Simulation summary

Formula & Space group & System & Theory & Average DOS within approximately ±0.2 eV of the Fermi level [states/eV per atom] & Near-E$_F$ spin polarization [%] & Largest local magnetic moment (spin contribution) [μB] \\
\hline
monoclinic SnVS$_3$Se & P2$_1$/m & nanosheet, 1 layer thick & revPBE & 0.481 & 58.84 & 0.941 \\